adsorbed IrF on Ir(211) with preadsorbed O at 11.0 atoms/nm², slab cell with a surface area of 1.09 nm²; rev-vdW-DF2 (remark: the layer rearranges into a higher form than its reference, and a lower one may exist; the search may have missed a lower arrangement of the layer); net atoms-in-molecules (AIM) charge of the adsorbate 0.01 e; adsorbate-induced work function change 0.58 eV; highest-frequency harmonic mode of the adsorbate 617 cm^-1
SiH2Br(ads) on Mo3Si(110) with Si termination; rev-vdW-DF2; net atoms-in-molecules (AIM) charge of the adsorbate -0.38 e; ΔΦ upon adsorption (1 adsorbate per 1.35 nm²) 0.28 eV; highest-frequency harmonic mode of the adsorbate 2099 cm^-1
adsorbed MoO2I2 on Mo(110) with preadsorbed O at 10.7 atoms/nm², slab cell with a surface area of 1.12 nm²; rev-vdW-DF2 (remark: the layer rearranges into a higher form than its reference, and a lower one may exist; it may split as it lands; the layer has a lower arrangement that the search missed); net atoms-in-molecules (AIM) charge of the adsorbate -1.47 e; adsorbate-induced work function change -0.11 eV; highest-frequency harmonic mode of the adsorbate 532 cm^-1
CH3CHCHC adsorbed on Si-terminated CoSi2(111); rev-vdW-DF2; net atoms-in-molecules (AIM) charge of the adsorbate -1.42 e; ΔΦ upon adsorption (1 adsorbate per 1.12 nm²) -0.40 eV; highest-frequency harmonic mode of the adsorbate 3003 cm^-1
acetylacetone (enol) adsorbed on Si(111), with one H on each top Si atom, coverage 0.87 per nm², intact; r²SCAN+rVV10 (remark: at best metastable, as a reacted form is lower in r2SCAN+rVV10); net QTAIM charge of the adsorbate -0.01 e; E_vac(after adsorption) − E_vac(before adsorption) -0.45 eV
Rh(EtCp)(CO) adsorbed on Rh(111); rev-vdW-DF2; net atoms-in-molecules (AIM) charge of the adsorbate 0.12 e; ΔΦ upon adsorption (1 adsorbate per 1.57 nm²) -0.80 eV; highest-frequency harmonic mode of the adsorbate 3158 cm^-1
HfCl4 on the 2×1 reconstructed Ge(100) surface terminated by one H per dimer atom, intact molecule, surface coverage 0.78 nm^-2; r²SCAN+rVV10; net QTAIM charge of the adsorbate -0.08 e; E_vac(after adsorption) − E_vac(before adsorption) 0.38 eV
β-Si3N4(0001) surface bearing 6.0 OH and 6.0 NH per nm², with adsorbed N2H4, intact molecule, surface coverage 0.67 nm^-2; r²SCAN+rVV10 (remark: the surface is metastable, as it has a lower form); net QTAIM charge of the adsorbate 0.11 e; E_vac(after adsorption) − E_vac(before adsorption) -1.07 eV